CeH2I3 (P-1) by r²SCAN+rVV10 => hole mass (along b) 26 m_e
WScN₃ (No. 11) by r²SCAN => mean Bader basin volume (Sc) 9.5 Å³, mean Bader basin volume (W) 11.4 Å³, mean Bader basin volume (N) 15.6 Å³
ReCl5 (P21/c) by r²SCAN+rVV10 => volume 24 Å³ per atom
MnSr₂F₆ (No. 136) by r²SCAN+U => mean Bader basin volume (Sr) 17.6 Å³, mean Bader basin volume (Mn) 10.4 Å³, mean Bader basin volume (F) 18.0 Å³
ZnAg₃Y₄ (No. 123) by r²SCAN => energy of formation -0.3 eV per atom
AlPdAu₂ (No. 123) by r²SCAN => permittivity at 633 nm (ε1) -1.6, permittivity at 633 nm (ε2) 14
C₁₂H₁₁Cl₂MnN₅O (No. 9) by r²SCAN+rVV10 => magnetisation 0.17 T
Al₅RhSc₆ (No. 65) by r²SCAN => states at the Fermi level 0.35 per eV per atom
Sr2BiMgO6 (P21/c) by r²SCAN => quadrupole coupling size (Bi) 28.3 MHz, highest NQR line (Bi) 4.71 MHz, field gradient Vzz (Mg) 0.17 ×10²¹ V/m², field gradient's asymmetry (Mg) 0.53, quadrupole coupling size (Mg) 0.805 MHz, highest NQR line (Mg) 0.230 MHz
Rb4Fe2S5 (P-1) by r²SCAN+rVV10 => elastic constant (C44) 15.8 GPa, elastic constant (C55) 9.9 GPa, elastic constant (C66) 14.5 GPa, elastic constant (C14) -0.9 GPa, elastic constant (C15) -3.0 GPa, elastic constant (C16) -2.5 GPa
LaP₅ (No. 11) by r²SCAN => electron density of states mass 0.66 m_e, effective density of conduction states at 300 K 1.4e+19 per cm³, distance to the next conduction band 0.67 eV, hole mass 0.79 m_e, hole density of states mass 1.1 m_e, effective density of valence states at 300 K 2.9e+19 per cm³
MgCoB (P4/nmm) by r²SCAN => computed band gap 0.0 eV